First-principles data

According to r2SCAN, TiO (space group P42/mmc) (at 10 GPa) has a ⟨vF⟩ of 2.271 10⁵ m/s. According to PBEsol, MnS (manganese sulfide) (space group P63/mmc, #194) (at 7.5 GPa) has a density of states within about 0.2 eV of the Fermi energy of 0.453 states/eV per atom, a ⟨vF⟩ of 2.711 10⁵ m/s and a largest on-site spin moment of 2.255 μ_B. When MnS (α, Fm-3m) at ambient pressure is measured, the ordered moment is 5 μB (for Mn, 4.2 K). At the PBE+D3(BJ) level, InSbSe2Te (space group R3m) (remark: doubtful: the gap is so narrow that the bands may be inverted) shows a me* of 0.20 m₀. According to PET-MAD-S 1.6 (machine-learned potential), intermetallic AgMgAuSn (space group F-43m, #216) has a ΔHf of -0.16 eV atom⁻¹. According to PBEsol, FeMn3PtNi3 (space group P-4m2) has a net magnetization of 1.75 μ_B/atom. At the GFN1-xTB (tight binding) level, In2PAs (space group P3m1) shows a GH of 19.56 GPa, a Hill-averaged Young's modulus of 52.98 GPa, a c11 of 88.34 GPa, a c12 of 48.96 GPa, a c13 of 40.55 GPa and a c33 of 109.4 GPa. At the r2SCAN level, Mn8TlO13 (manganese thallium oxide) (space group R-3, #148) shows a calculated band gap on the k-point mesh, which may exceed the true gap (0 if below 0.1 eV) of 0.00 eV. According to PBEsol, In3AlP4 (indium aluminum phosphide) (space group P3m1, #156) has a ΔHf of -0.27 eV atom⁻¹.